Calculated properties

ordered Sc$_{0.5}$In$_{0.5}$N (C2/c, No. 15), C at the N position (next to 3 In and 3 Sc), 1 in 16 | DFT-HSE06 (remark: doubtful: it includes the strain energy of another functional's geometry) | substitutional energy: 3.73 eV
ilmenite-type ZnSnO$_3$, Ru at the Zn position, 1 in 8 | DFT-r2SCAN | substitutional energy: 3.10 eV
ThSi2-type YSi$_2$, Sr at the Y position, 1 in 10 | DFT-HSE06 (remark: doubtful: it includes the strain energy of another functional's geometry) | substitutional energy: 1.02 eV
LiCuIn$_2$Se$_4$ (I-42m, No. 121), Cd at the In position, 1 in 8 | DFT-PBEsol | substitutional energy: 0.64 eV